Calculated properties

Formula	System	Theory	Remark	Harmonic wavenumber [cm-1]
amorphous SiO2 with a surface OH density of 4.1 nm⁻²	band of the bend of OH bonded to Si (mixed with the Si-O stretch of OH bonded to Si; motion of the slab's own bonds; the higher in wavenumber of 2 such; one mode per cell) at the reacting site before the step O-H* + SiMe3Cl → O-SiMe2Cl* + CH4, 1.5 nm² cell	GGA-PBEsol	such values missed their lab check in r2SCAN+rVV10; one small patch, and a learned potential made the glass; less sure, as it couples to atoms that were held	852
Si(100)-(2×1) surface made up of H–Si–Si–NH2 dimers with all NH2 groups on one side of the row	band of the Si-N stretch of NH bonded to Hf and Si (one mode per cell) at the reacting site after the step N-H* + HfCl4 → N-HfCl3* + HCl, 1.2 nm² cell	r²SCAN+rVV10	the product may have lower forms	835